First-principles data

HSE06 gives Sn substituting for Ru in BiRuF6 in R-3 (1 in 4) a theoretical largest energy gap near the Fermi level of 1.518 eV, a theoretical energy gap between occupied and unoccupied states of 0.000 eV, a net spin magnetic moment per cell of 2 μ_B and a largest atomic spin magnetic moment of 0.595 μ_B.

HSE06 gives LaPdPt$_{2}$Si$_{2}$(10$\bar{1}$0) surface in P$\bar{3}$m1, no. 164 (10.9 Å slab) a DOS within ~0.2 eV of E$_{F}$ of 0.358 states/eV per atom.

MACE-MPA-0 (machine-learned potential) predicts that Mo2Ir3Pt3 in Pm has a Hill-averaged shear modulus G$_{H}$ of 147.5 GPa, a modulus of elasticity (Hill average) of 384.2 GPa, a highest Γ-point phonon frequency of the simulation cell of 194.3 cm^-1, a mixing energy relative to MoIr$_{3}$ and MoPt$_{3}$ in the P63/mmc structure of 54.58 meV per atom, a ν$_{H}$ of 0.302 and a longitudinal sound velocity v$_{l}$ (polycrystalline) of 5.239 km s⁻¹.

r2SCAN predicts that the (001) surface of Ba2SnBi2 in Immm (5.1 Å film) has a DOS within ~0.2 eV of E$_{F}$ of 0.961 states/eV per atom.

r²SCAN+SOC predicts that a neutral Au-site vacancy (V$_\text{Au}$) (5-fold site) in AgAu$_{3}$La$_{2}$Sn$_{4}$ in P$\bar{4}$m2, no. 115 (periodic cell with 30 atoms) has a DOS within ~0.4 eV of E$_{F}$ of 0.399 states/eV per atom.

r²SCAN+D3(BJ)-ATM predicts that a Ta atom occupying a Ti lattice site (Ta$_\text{Ti}$) in HfO$_{6}$Sr$_{2}$Ti in C2/m, no. 12 (1 of 4 replaced) has a ΔE$_{sub}$ of 1.3 eV.

MACE-MPA-0 (machine-learned potential) gives GaMgSc(10$\bar{1}$0) surface in P6$_{3}$/mmc, no. 194 (4.1 Å slab) a surface formation energy of 1.3 J m⁻².

BEEF-vdW predicts that Au$_{3}$Bi$_{2}$Sb(100) surface in Cmcm, no. 63 (20.4 Å slab) has a DOS within ~0.2 eV of E$_{F}$ of 0.465 states/eV per atom.